| Compound | Symmetry | Method | Energy of formation [eV per atom] |
|---|---|---|---|
| Rb₂SbF₅ (rubidium pentafluoroantimonate) | Cmcm, orthorhombic | SevenNet-l3i5 (machine-learned potential) | -2.7 |
| MgZrTiO5 | Cmc21 | HSE | -3.2 |